DFT results

crystal, symmetry, method, result
CuCaSF, P4/nmm, a thermal average over PBEsol's bands (fitted to HSE06's), electron conductivity effective mass (HSE06) 0.384 m_e
BeZnO2, I-42d, a thermal average over PBEsol's bands (fitted to HSE06's), electron conductivity effective mass (HSE06) 0.398 m_e
CdBaOTe, P63mc, "a thermal average over PBEsol's bands (fitted to HSE06's, with spin-orbit coupling)", electron conductivity effective mass (HSE06) 0.233 m_e; conductivity effective mass of holes from the HSE06 band structure 0.426 m_e
WS2, P63/mmc, "a thermal average over PBEsol's bands (fitted to HSE06's, with spin-orbit coupling)", electron conductivity effective mass (HSE06) 0.471 m_e
defect chalcopyrite Ga2CdS4, -, a thermal average over PBEsol's bands (fitted to HSE06's), electron conductivity effective mass (HSE06) 0.247 m_e
BeZn3O4, I-42m, a thermal average over PBEsol's bands (fitted to HSE06's), electron conductivity effective mass (HSE06) 0.322 m_e
monoclinic Ga2S3, -, a thermal average over PBEsol's bands (fitted to HSE06's), electron conductivity effective mass (HSE06) 0.298 m_e
Ag2GeS3, Cmc21, "a thermal average over PBEsol's bands (fitted to HSE06's, with spin-orbit coupling)", electron conductivity effective mass (HSE06) 0.220 m_e; conductivity effective mass of holes from the HSE06 band structure 1.175 m_e